Simulation summary

monoclinic ordered CdS0.4Se0.2Te0.4 [Cm], neutral antisite Se on the S sublattice (site 1 of 2), 30-atom simulation cell by r2SCAN → average displacement of first-nearest-neighbor atoms away from the defect site 0.083 angstrom, largest displacement magnitude among host-lattice atoms 0.091 angstrom
monoclinic ordered Sn0.5Si0.5O2 [P2], neutral O monovacancy (site 4 of 6), 36-atom simulation cell by PBEsol → average displacement of first-nearest-neighbor atoms away from the defect site -0.152 angstrom, largest displacement magnitude among host-lattice atoms 1.727 angstrom